First-principles data

Fm-3m Au(111) on R-3m RbLaSe2(10-14), fit 2 | r2SCAN+rVV10 | minimum distance across the interface d_min 2.67 Å | potential step due to the interface dipole 1.70 eV